At the HSE06 level, orthorhombic Pt₂La₂O₃N (Fmmm) shows a calculated band gap of 0.00 eV.
According to rVV10, In4SeS3 (Cm) (+1% biaxial strain in the (100) plane) has a lowest optical phonon at the zone centre (negative if imaginary) of 42.71 cm⁻¹.
At the BLYP level, tetragonal ordered In₀.₅Al₀.₅P (P4̄m2) (remark: without LO-TO splitting) shows a top optical phonon of 402 cm⁻¹.
According to PET-OMat-S (machine-learned potential), rhombohedral ordered ZnSe₀.₇₅Te₀.₂₅ (R3m) has an elastic constant C44 of 21.92 GPa, a Poisson's ratio (Hill average) of 0.287, a longitudinal speed of sound in a polycrystal of 4.053 km/s, a transverse speed of sound in a polycrystal of 2.217 km/s and an elastic Debye temperature of 251.4 K.
According to r2SCAN, monoclinic Sn₂Li₂AgCsS₄ (Cm) has an elastic Debye temperature of 133.7 K.
At the PBEsol level, half-Heusler HfPtGe (F-43m) shows a mean electron mass of 1.00 electron masses.
According to r2SCAN, orthorhombic ordered InP₀.₇₅As₀.₂₅ (Amm2) has an energy of formation of -0.37 eV per atom.
At the LDA level, rhombohedral HfLu₂MgO₆ (R3̄) (remark: without LO-TO splitting) shows a top optical phonon of 693 cm⁻¹.
According to HLE16, trigonal SnCdSeO₆ (P312) has a calculated smallest direct gap of 2.188 eV.
According to HSE06, LuInV2O8 (I-4m2) has a volume of 12.5 Å³ per atom.
According to PET-OMat-S (machine-learned potential), rhombohedral ordered GaP₀.₆Sb₀.₄ (R3m) ((112̄0) plane strained biaxially by +3%, remaining dimensions unchanged) has an energy relative to the unstrained cell of 18.47 meV/atom and a mean in-plane stress, positive in tension of 3.757 GPa.
According to HSE06, Lu3InC6N12 (R3) has an energy of formation of -0.61 eV per atom.